First-principles data

| Crystal | Theory | Result |
|---|---|---|
| As hopping along Si¹⁺-Si²⁺-O at a thick rough Si(001)/SiO2 interface, model A (entry 16: Si-Si 2.37 Å, Si-O-Si 136°) | HSE06 | formation energy E_f relative to the atom in bulk crystalline Si 1.93 eV; net energy change on hopping 1.37 eV; migration barrier 1.77 eV |
| SnHF insertion into H3Si-PH2 | CCSD(T) at the basis limit | binding energy of the pre-reaction complex 59.52 kJ mol⁻¹; ΔE‡ for insertion 90.73 kJ mol⁻¹; energy change of the reaction -70.98 kJ mol⁻¹ |
| oxygen on Os(0001) | the mean of r²SCAN and BEEF-vdW | adsorption energy of oxygen at a coverage of 1/4 ML -2.55 eV; energy of adsorption of additional oxygen from 1/4 up to 1/2 monolayer coverage -2.06 eV; adsorption energy E_ads of the O added between 1/2 and 1 ML -1.43 eV; work-function change Δφ at 1/4 monolayer 0.01 eV; ν_⊥(O) at 1/4 ML 507 1/cm; ΔE for exchanging the top two layers in the presence of oxygen 0.00 eV/atom |
| Σ27(552) CSL boundary in elemental Mo | HSE06 (VASP, on a learned potential's structure, coarse mesh) | grain boundary energy per unit area 2.541 J/m^2 |